{"formula": "transformation of H2O plus Ge(SiH3)3(SiH2OH) into SiH2(OH)2 plus GeH(SiH3)3 under aqueous conditions", "case": "undissociated species, c = 1 mol/L, pure H2O as implicit solvent only", "xc": "PBE0-D3(BJ)/SMD//B3LYP-D4", "remark": "checked against only a few measurements", "Gibbs energy of reaction at 25 °C [kJ/mol]": -71.8}
{"formula": "non-crystalline In–Ga–Zn oxide with [In]:[Ga]:[Zn] = 1:1:2", "case": "Ga atom (bonded to 4 O; 3.48 Å from the defect) at interstitial H (charge +1; as a hydroxyl; nearest metals Zn at 2.3 Å, Zn at 2.5 Å, Ga at 2.5 Å, In at 2.9 Å and Ga at 3.0 Å)", "xc": "LAK on r²SCAN geometries", "remark": "such values missed their lab check; a learned potential made the glass", "quadrupole coupling C_Q of ⁷¹Ga [MHz]": 15.7}
{"formula": "transformation of Si(NH2)(NHSiH3)3 plus H2O into SiH3(NH2) plus Si(OH)(NH2)(NHSiH3)2 under aqueous conditions", "case": "undissociated species, c = 1 mol/L, pure H2O as implicit solvent only", "xc": "LC-ωPBE-D3(BJ)/SMD//B3LYP-D4", "remark": "checked against only a few measurements", "Gibbs energy of reaction at 25 °C [kJ/mol]": -31.7}
{"formula": "initially bare amorphous Al2O3 surface at an adsorbed HCl coverage of 9.9 nm⁻²", "case": "A = 1.11 nm² per surface cell", "xc": "rev-vdW-DF2//r²SCAN+rVV10", "remark": "a rebuilt layer, which a real surface needn't reach; one patch of a glass that a learned potential made", "shift of the vacuum level from the unmodified surface (against the potential deep in the slab) [eV]": 1.40}
{"formula": "interfacial N at coincident Ir(111)/TiN(001)", "case": "one impurity atom per 1.02 nm², near-coincidence match of 16:11 surface cells, in-plane rotation 4.3°, misfit accommodated by straining TiN 3.6% and 0.3%", "xc": "PBEsol", "remark": "the same calculation in r2SCAN missed its lab check; an idealized interface, with no sites tried inside the TiN", "Rice-Wang change in the work of separation per solute atom (negative if embrittling) (solute on the Ir fracture surface) [eV]": -1.04}
{"formula": "SiCl2OH(ads) → SiCl2(ads) + OH(ads) on hexagonal MoSi2(10-11) (Si termination)", "xc": "rev-vdW-DF2", "remark": "not checked against measurements", "reaction energy (each species adsorbed separately) [eV]": -0.11}
{"formula": "single Cu adatom on the Al-terminated C2/m CuAl(11-1) surface", "case": "lowest-energy (1×1) reconstruction found, cell with β = 125°", "xc": "RPBE + transition-state theory with r²SCAN vibrations", "remark": "the same calculation in r2SCAN missed its lab check on pure metals' adatoms; its lowest form is Cu on Al's site plus Al adatom; a lower form of the defect may exist; this form of the face wouldn't be stable in equilibrium; the path runs obliquely to this direction", "log10 of the defect's own diffusion coefficient in cm²/s at 300 °C (across [1-10])": -5.1, "log10 of the surface mass-transport diffusivity δD in cm³/s at 100 °C (across [1-10], stoichiometric crystal)": -21.5, "log10 of the surface mass-transport diffusivity δD in cm³/s at 300 °C (across [1-10], stoichiometric crystal)": -17.2, "log10 of the surface mass-transport diffusivity δD in cm³/s at 400 °C (across [1-10], stoichiometric crystal)": -16.0}
{"formula": "aqueous SiH(SiH3)(OH)-SiH3 + H3O⁺ reaction (acid hydrolysis of the Si–Si bond in a cluster model of silicon)", "case": "with 3 extra explicit water molecules and 1 M etchant, via an associative route", "xc": "r²SCAN-D4/SMD//B3LYP-D4", "remark": "this method missed its lab check; the change with temperature is unreliable; probably too high, as the hydronium must stay beside the bond", "log10 of the Eyring rate per bond in s⁻¹ (80 °C, 1 mol/L of etchant)": -11.0, "log10 of the Eyring rate per bond in s⁻¹ (160 °C, 1 mol/L of etchant)": -8.6}
{"formula": "Si(nPr)(OMe)3 adsorbed on hydroxylated monoclinic HfO2(-111), with 2.3 terminal OH and 2.3 bridging OH per nm²", "case": "0.76 intact molecules per nm²", "xc": "r²SCAN+rVV10", "shortest bond from adsorbate O to surface Hf [Å]": 2.14, "shortest bond from adsorbate Si to surface O [Å]": 1.73, "shortest hydrogen bond (O-H···O, from the surface's H to the acceptor) [Å]": 1.64, "largest change in Si-O bond length on adsorption [Å]": 0.221, "largest change in Si-C bond length on adsorption [Å]": 0.039}
{"formula": "amorphous SiO2 with an orthorhombic Hf0.5Zr0.5O2(100) overlayer", "case": "Hf atom (bonded to 6 O at 2.10 to 2.34 Å and 1 Si at 2.83 Å; 1.9 Å from the defect's centre; 1.3 Å into the orthorhombic Hf0.5Zr0.5O2 from the interface) at an O vacancy (charge -1; spin moment 1 μB; 0.3 Å into the orthorhombic Hf0.5Zr0.5O2 from the interface) in a stack", "xc": "PBEsol ΔSCF on HSE06 geometries", "remark": "atoms' shifts narrowly missed their lab check; one small model of the interface; the alloy is an ordered stand-in; the frozen core made Hf's shifts 21% too large in test molecules", "initial-state part of the Hf 4f shift (relative to the mean line inside the orthorhombic Hf0.5Zr0.5O2 without the defect) [eV]": -0.40, "final-state (screening) part of the Hf 4f shift (relative to the mean line inside the orthorhombic Hf0.5Zr0.5O2 without the defect) [eV]": -0.50}
{"formula": "gas-phase dissociative electron attachment e⁻ + SiCl4(NHMe2) → SiCl3(NHMe2) + Cl⁻", "xc": "ωB97M-V//ωB97X-D3(BJ)", "remark": "not checked against measurements", "thermochemical threshold energy at 0 K [eV]": 0.66}
{"formula": "ordered Hf0.5Zr0.5O2", "sg": "No. 7", "case": "missing O atom complexed with C on the O site (V_O–C_O), polar orthorhombic phase, Hf and Zr in alternate (001) planes, charge -1, spin 1/2, on the O site with 1 Hf and 2 Zr at a mean 2.11 Å and the O site with 2 Hf and 2 Zr at a mean 2.19 Å, about C1 symmetry", "xc": "PBEsol on HSE06 geometries", "remark": "this charge is never the stable one", "net spin on all the C atoms [electrons]": 0.06, "net spin on all the Hf atoms [electrons]": 0.19, "net spin on all the O atoms [electrons]": 0.29, "net spin on all the Zr atoms [electrons]": 0.46}